Simulation summary

At the r2SCAN level, tetragonal Cu2 Sn1 Ti1 in #139 (with the lattice vectors of TiPd2Sn) shows a density of states within about 0.2 eV of the Fermi energy of 0.736 states/eV per atom, a mean Fermi velocity ⟨vF⟩ of 3.386 10⁵ m/s, an orientationally averaged unscreened plasma frequency of 4.173 eV, a ħω_p,ab of 4.187 eV, a Drude plasma energy ħω_p along the c axis of 4.143 eV and a product of resistivity and electron mean free path, averaged over directions of 11.99 10⁻¹⁶ Ω m².

According to MS-PBEl, Rb2WOCl5 in I4mm (+0.75% uniaxial strain along [001]) has a density of states within about 0.2 eV of the Fermi energy of 0.455 states/eV per atom.